Compound  Symmetry  Theory  Atomic volume [Å3/atom]
monoclinic Zr$_{5}$BaO$_{11}$  P2$_{1}$/c, monoclinic  r2SCANh  15